Computed values

compound	symmetry	system	theory	calculated band-gap energy [eV]
Sn4ReTa3W4	Amm2	lattice parameters set to W4ReMo3Sn4 values	HSE06	0.00
NiW2TiSi4	Pm	[010] axis strained uniaxially by +2.4%	HSE06	0.00